Computed values

Within r2SCAN meta-GGA, YNi3AuB (P6/mmm) is found to have a bulk modulus B0 of 163 GPa.
YLiOSe (P4/nmm, tetragonal) was studied in r2SCAN meta-GGA, where its bandgap (r2SCAN, SOC not included) equals 3.21 eV.
Within r2SCAN meta-GGA, CrHfP (Pnma, orthorhombic) is found to have a Hf-site Vzz of 6.06 ×10²¹ V/m², a (Vxx − Vyy)/Vzz at the Hf site of 0.97, a magnitude of CQ(Hf) of 494 MHz, a highest nuclear quadrupole resonance frequency of hafnium of 95.0 MHz, a Cr-site Vzz of 1.64 ×10²¹ V/m² and a (Vxx − Vyy)/Vzz at the Cr site of 0.69.
Within r2SCAN meta-GGA, RuMnTaGe (F-43m, cubic) is found to have an energy above hull (E_hull) of 96 meV atom⁻¹, a cohesive energy Ec of 5.62 eV/atom, a theoretical density of 12.36 g/cm³ and a formation energy E_f calculated with spin–orbit coupling (SOC) of -0.278 eV/atom.
Within r2SCAN shifted to the HSE06 gap, WAcYO6 (P312, trigonal) is found to have a n(E ⊥ c) at 589 nm of 2.09 and a refractive index nc at 589 nm of 2.03.
Mn3O4F2 (P21/c, monoclinic) was studied in r2SCAN+U, where its VB effective density of states at 300 K equals 1.5e+20 per cm³, its energy offset ΔE to the next same-spin valence band equals 0.00 eV and its energy offset to the valence-band maximum of the other spin channel equals 0.98 eV.
Within r2SCAN meta-GGA, Sc3Hf4N8 (C2/m) is found to have a hyperbolic spectral bandwidth Δ(ħω) of 0.15 eV and a mean imaginary dielectric constant ε₂ due to interband transitions at wavelengths of 800 to 2500 nm of 0.26.
Within r2SCAN meta-GGA, Y2RhIrAl4 (Amm2) is found to have an atomic volume of 18.9 Å³ per atom.
BaV2SiO8 (P-3) was studied in r2SCAN meta-GGA, where its shear modulus μ equals 42.0 GPa, its E equals 94.2 GPa, its Poisson's ratio (μ) equals 0.12, its theoretical density equals 3.96 g/cm³, its B equals 39.7 GPa and its Ranganathan–Ostoja-Starzewski anisotropy index equals 0.71.
Within r2SCAN meta-GGA, PdGa4 (P-421c) is found to have an E_f of -0.17 eV/atom.
Within r2SCAN meta-GGA, CsPdGaF6 (P312) is found to have an average Bader volume of Cs of 37.0 Å3, an average Bader volume of Pd of 15.9 Å3, an average Bader volume of Ga of 6.5 Å3 and an average Bader volume of F of 15.6 Å3.
Ca5SrTe6 (C2/m, monoclinic) was studied in HSE06 hybrid DFT, where its computed minimum vertical gap between the valence and conduction bands equals 3.04 eV, its bandgap calculated with spin–orbit coupling (SOC) equals 2.00 eV and its computed lowest direct bandgap including spin-orbit interaction equals 2.81 eV.
Within r2SCAN meta-GGA, SnNi2Ca (P63/mmc, hexagonal) is found to have a C_abs/V of a small sphere in water (400–700 nm) of 28 μm²/μm³ and a C_abs/V of a small sphere in water (700–1350 nm) of 8.1 μm²/μm³.
Bi2Zr6Mg (P-62m, hexagonal) was studied in r2SCAN meta-GGA, where its 450 nm reflectance equals 44 %, its 550 nm reflectance equals 49 %, its 633 nm reflectance equals 54 % and its 650 nm reflectance equals 54 %.
VIn2TlCl6 (P21/c, monoclinic) was studied in r2SCAN+U+rVV10, where its V-site Vzz equals 6.44 ×10²¹ V/m², its (Vxx − Vyy)/Vzz at the V site equals 0.83, its magnitude of CQ(V) equals 8.10 MHz and its highest nuclear quadrupole resonance frequency of vanadium equals 1.61 MHz.
Within r2SCAN meta-GGA, Zn2AgY3 (P4/mmm, tetragonal) is found to have a shortest Y–Zn bond length of 3.07 angstrom and a shortest Y–Ag bond length of 3.14 angstrom.